First-principles data

Calculations on triclinic N2O3Zr3 (P-1) (temperature: 1200) with PET-MAD yield a maximum minus minimum axial CTE (300–1200 K, uMLIP MD) of 1.6 ppm/K.